Computed values

| crystal | space group | system | functional | remark | activation energy of diffusion at a fixed vacancy concentration [eV] |
|---|---|---|---|---|---|
| palladium silicide | P-62m | Ni diffusion by exchange with a vacancy, substitutional on the Pd site, paired with V_Pd | RPBE on r2SCAN geometries | the same calculation in r2SCAN missed its lab check | 0.98 |
| ScAl | Pm-3m | Pt diffusion by exchange with a vacancy, substitutional on the Al site, paired with V_Al | RPBE on r2SCAN geometries | the same calculation in r2SCAN missed its lab check; the whole cell distorts, so it may depend on the cell's size; an upper bound | 2.18 |